First-principles data

[r²SCAN] α-Y2NCl3, neutral v_{Cl} (8-fold site), periodic cell with 24 atoms (remark: doubtful): total magnetization of the cell = 0.111 μ_B, max. atomic spin moment m_s = 0.006 μ_B
[N12] YZnSbO (P4/nmm), neutral v_{Sb}, periodic cell with 32 atoms (remark: doubtful): total magnetization of the cell = 0.071 μ_B, max. atomic spin moment m_s = 0.007 μ_B